Computed values

CuCsBr2 in Cmcm; r²SCAN+rVV10; density: 4.94 g/cm³; energy above competing phases: 31 meV/atom; cohesive energy: 3.16 eV/atom
Ag3TlO3 in P2/c; r2SCAN meta-GGA; density: 8.54 g/cm³; energy above competing phases: 23 meV/atom; cohesive energy: 3.10 eV/atom; states at Fermi level: 0.13 per eV per atom
Al4OsSmGe2 in R-3m; r2SCAN meta-GGA; density: 6.32 g/cm³; energy above competing phases: 73 meV/atom; states at Fermi level: 0.19 per eV per atom
AlCl3 in C2/m; r²SCAN+D4; density: 2.47 g/cm³; energy above competing phases: -326 meV/atom; vs measured: density = 2.44 g/cm³ (288 to 298 K)